Computed values

When HgZnCd2SSe3 (space group Cm) is calculated with DFT-r2SCAN, the harmonic average of the effective mass of holes over crystal directions is 0.203 m_0, the highest Γ-point phonon frequency of the simulation cell is 290.9 cm⁻¹ and the ΔH_mix relative to HgZn3SSe3 (Cm) and HgCd3SSe3 (Cm) is 2.999 meV atom⁻¹.

We ran DFT (LDA) on MgYNO (space group P4/mmm) (remark: doubtful) and found that its harmonic average of the effective mass of holes over crystal directions is 0.301 m_0.

When ordered K0.6Li0.4I (space group Imm2) is calculated with DFT-PBEsol (remark: doubtful), the harmonic average of the effective mass of holes over crystal directions is 1.480 m_0.

We ran mTASK on ordered Cs0.5Rb0.5ZnI3 (space group Cm) (remark: doubtful) and found that its harmonic average of the effective mass of holes over crystal directions is 1.104 m_0.

When ordered Ca2Mg0.5Zn0.5PAs (space group Cm) is calculated with optB88-vdW, the harmonic average of the effective mass of holes over crystal directions is 0.463 m_0.

When RbK2Cu3As2 (space group R-3m) is calculated with DFT-r2SCAN, the harmonic average of the effective mass of holes over crystal directions is 0.829 m_0.

We ran DFT-PBEsol on KAg2SbSe3S (space group Cm) (remark: doubtful: the gap is so narrow that the bands may be inverted) and found that its harmonic average of the effective mass of holes over crystal directions is 0.828 m_0.

When BAl3Sb4 (space group P-4m2) is calculated with DFT (LDA) (remark: doubtful: the gap is so narrow that the bands may be inverted), the harmonic average of the effective mass of holes over crystal directions is 0.153 m_0.

We ran DFT-HSE06 on ordered In0.8Al0.2P0.8Sb0.2 (space group Imm2) (remark: doubtful) and found that its harmonic average of the effective mass of holes over crystal directions is 0.202 m_0.

When Au3NbSeTe3 (space group R3m) is calculated with PBEsol+U, the harmonic average of the effective mass of holes over crystal directions is 0.291 m_0.

We ran DFT-PBEsol on In2S2Te (space group I41md) (remark: doubtful) and found that its harmonic average of the effective mass of holes over crystal directions is 2.186 m_0.

When LiTeO3F (space group C2/m) is calculated with DFT-r2SCAN (remark: doubtful), the harmonic average of the effective mass of holes over crystal directions is 4.380 m_0.

We ran DFT (LDA) on MgCd2WO6 (space group R3) and found that its harmonic average of the effective mass of holes over crystal directions is 2.497 m_0.

When CdZn2SSe2 (space group Cm) is calculated with r²SCAN+D3(BJ)-ATM, the harmonic average of the effective mass of holes over crystal directions is 0.330 m_0.

We ran AM05 on YGaOSe2 (space group P4/nmm) and found that its harmonic average of the effective mass of holes over crystal directions is 0.423 m_0.

When Ca2SrSn2O7 (space group I4/mmm) is calculated with DFT-r2SCAN, the harmonic average of the effective mass of holes over crystal directions is 1.227 m_0.

When Cu2CdSiSe4 (space group I-42m) is calculated with DFT-PBEsol, the harmonic average of the effective mass of holes over crystal directions is 0.156 m_0, the Hill shear modulus is 25.62 GPa, the Hill-averaged Young's modulus is 68.51 GPa, the elastic modulus C11 is 93.56 GPa and the elastic modulus C12 is 61.86 GPa.

We ran DFT-r2SCAN on TiAuIn (space group F-43m) and found that its harmonic average of the effective mass of holes over crystal directions is 0.933 m_0, its Hill shear modulus is 46.32 GPa, its Hill-averaged Young's modulus is 122.9 GPa, its elastic modulus C11 is 163.6 GPa and its elastic modulus C12 is 95.81 GPa.

When ZnGeSe2 (space group P3m1) is calculated with DFT (LDA), the harmonic average of the effective mass of holes over crystal directions is 0.510 m_0.

We ran DFT-r2SCAN on CsKRb2Mg4Bi4 (space group I4mm) and found that its harmonic average of the effective mass of holes over crystal directions is 0.458 m_0.

When SrMgO2 (space group P3121) is calculated with r²SCAN+D4, the harmonic average of the effective mass of holes over crystal directions is 3.290 m_0.

We ran DFT-PBEsol on YRhTe (space group F-43m) and found that its harmonic average of the effective mass of holes over crystal directions is 0.148 m_0, its Hill shear modulus is 50.46 GPa, its Hill-averaged Young's modulus is 131.2 GPa, its elastic modulus C11 is 182.7 GPa and its elastic modulus C12 is 73.31 GPa.

When CsLiZnTe2 (space group P3m1) is calculated with DFT (LDA), the harmonic average of the effective mass of holes over crystal directions is 0.355 m_0.

When GaBiIn2S6 (space group Cm) is calculated with HSE06+D3(BJ), the harmonic average of the effective mass of holes over crystal directions is 0.757 m_0 and the highest Γ-point phonon frequency of the simulation cell is 365.6 cm⁻¹.